Computed values

Crystal & Method & Remark & d_TS(Rh-C), breaking bond [angstrom] & C-O bond length in the transition state (forming bond) [angstrom] & abs(ν_imag) at the TS, rigid slab [cm⁻¹] & net charge on the adsorbate at the saddle point (Bader partitioning) [e] & ZPE correction to the forward barrier [eV] \\
\hline
reaction Rh(EtCp)* + O* → Rh* + cyclo[C(CH2CH3)(O)CHCHCHCH]* on Rh(211) & rev-vdW-DF2 & the saddle is only one stage's, and another may be higher; DFT didn't follow the whole path & 2.40 & 1.44 & 60 & -0.64 & -0.05 \\